| formula | symmetry | system | functional | remark | result |
|---|---|---|---|---|---|
| monoclinic hafnium(IV) oxide | - | arsenic-on-hafnium substitution, charge 0, spin 1/2, about C1 symmetry, nucleus: O with 1 As at 1.81 Å and 2 Hf at 2.12 to 2.14 Å, 1.81 Å from the atom with the most spin | DD-PBE0 on HSE06 geometries | this charge is never the stable one | ¹⁷O isotropic hyperfine coupling constant -5.67 MHz; anisotropic ¹⁷O hyperfine coupling constant b (A∥ = a + 2b) -9.53 MHz; nuclear quadrupole coupling constant of ¹⁷O -5.55 MHz; net unpaired spin inside the atomic Voronoi polyhedron 0.052 electrons |
| alpha-quartz silicon(IV) oxide | - | carbon-on-silicon substitution complexed with a hydrogen interstitial, charge 0, spin 1/2, about C1 symmetry, nucleus: O with 1 C at 1.33 Å and 1 Si at 1.60 Å, 1.33 Å from the atom with the most spin | r²SCAN on HSE06 geometries | this charge is never the stable one; in a test radical the isotropic part was over 25% off the all-electron value | ¹⁷O isotropic hyperfine coupling constant -67.1 MHz; anisotropic ¹⁷O hyperfine coupling constant b (A∥ = a + 2b) -15.2 MHz |
| alpha-aluminum(III) oxide | - | oxygen divacancy, charge +1, spin 1/2, about Ci symmetry, nucleus: O with 4 Al at 1.86 to 1.99 Å, 1.94 Å from the atom with the most spin, mean of 2 alike | DD-PBE0 on HSE06 geometries | - | ¹⁷O isotropic hyperfine coupling constant -12.7 MHz; anisotropic ¹⁷O hyperfine coupling constant b (A∥ = a + 2b) -3.19 MHz; nuclear quadrupole coupling constant of ¹⁷O 1.92 MHz; net unpaired spin inside the atomic Voronoi polyhedron 0.025 electrons |
| beta-Ga2O3 | C2/m | vacancy of Ga, charge +2, spin 3/2, on the Ga site with 4 O at a mean 1.84 Å, about C1 symmetry, nucleus: O with 3 Ga at 1.87 to 2.01 Å, 4.83 Å from the atom with the most spin, mean of 2 alike | hybrid DFT (HSE06) | a lower, rearranged state exists; the state is in doubt; the ground state is unsure | ¹⁷O isotropic hyperfine coupling constant -15.8 MHz; anisotropic ¹⁷O hyperfine coupling constant b (A∥ = a + 2b) -26.7 MHz; nuclear quadrupole coupling constant of ¹⁷O -5.76 MHz; electric field gradient asymmetry parameter 0.85; net unpaired spin inside the atomic Voronoi polyhedron 0.493 electrons; s-projected spin magnetization within the atom's PAW sphere 0.009 electrons |
| wurtzite ZnO | P63mc | As on O's site, charge 0, spin 1/2, about Cs symmetry, nucleus: O with 4 Zn at 1.97 to 1.98 Å, 3.21 Å from the atom with the most spin | DD-PBE0 on HSE06 geometries | - | ¹⁷O isotropic hyperfine coupling constant -28.6 MHz; anisotropic ¹⁷O hyperfine coupling constant b (A∥ = a + 2b) -9.50 MHz; nuclear quadrupole coupling constant of ¹⁷O -0.98 MHz; net unpaired spin inside the atomic Voronoi polyhedron 0.062 electrons |
| HfSiO4 | I41/amd | B on Si's site, charge +1, spin 1, about C2v symmetry, nucleus: O with 1 B at 1.55 Å and 2 Hf at 2.32 to 2.46 Å, with the most spin, mean of 2 alike | r²SCAN on HSE06 geometries | a lower, rearranged state exists; in a test radical the isotropic part was over 25% off the all-electron value | ¹⁷O isotropic hyperfine coupling constant -46.7 MHz; anisotropic ¹⁷O hyperfine coupling constant b (A∥ = a + 2b) -57.5 MHz |
| baddeleyite (zirconium(IV) oxide) | - | copper-on-zirconium substitution, charge +2, spin 3/2, about C1 symmetry, nucleus: O with 3 Zr at 2.09 to 2.16 Å, 3.93 Å from the atom with the most spin | DD-PBE0 on HSE06 geometries | a lower, rearranged state exists; the ground state is unsure | ¹⁷O isotropic hyperfine coupling constant -2.44 MHz; anisotropic ¹⁷O hyperfine coupling constant b (A∥ = a + 2b) -3.66 MHz; net unpaired spin inside the atomic Voronoi polyhedron 0.065 electrons |
| anatase TiO2 | I41/amd | Al on Ti's site, charge +1, spin 1, about Cs symmetry, nucleus: O with 3 Ti at 1.91 to 2.00 Å, 2.73 Å from the atom with the most spin, mean of 2 alike | DD-PBE0 on HSE06 geometries | a lower, rearranged state exists | ¹⁷O isotropic hyperfine coupling constant -3.80 MHz; anisotropic ¹⁷O hyperfine coupling constant b (A∥ = a + 2b) -3.37 MHz; net unpaired spin inside the atomic Voronoi polyhedron 0.038 electrons |
| HfZrO4 | Pc | C on O's site, polar orthorhombic phase, Hf and Zr in alternate (001) planes, charge +3, spin 1/2, on the O site with 2 Hf and 2 Zr at a mean 2.19 Å, about C1 symmetry, nucleus: O with 2 Zr at 2.12 to 2.30 Å and 2 Hf at 2.12 to 2.33 Å, 2.76 Å from the atom with the most spin | PBEsol on HSE06 geometries | - | ¹⁷O isotropic hyperfine coupling constant -10.7 MHz; anisotropic ¹⁷O hyperfine coupling constant b (A∥ = a + 2b) -4.97 MHz; net unpaired spin inside the atomic Voronoi polyhedron 0.036 electrons |